DFT results

With DD-RSH-CAM with spin-orbit coupling, we obtain for orthorhombic Y3AlO6 (Cmc2_1) a calculated energy by which the lowest direct gap exceeds the band gap with the DD-RSH-CAM functional of 0.13 eV. Calculations on orthorhombic CaPbAl4O8 (100) (Imm2) with r2SCAN meta-GGA yield a surface energy of 1.4 J/m^2. With r2SCAN+rVV10, we obtain for monoclinic K7NaPb4Cl16 (Cm) a magnetic moment of 0.0 μ_B/atom. With r2SCAN meta-GGA, we obtain for the (100) surface of V6GeSi (Pm-3) a surface energy of 2.5 J/m^2.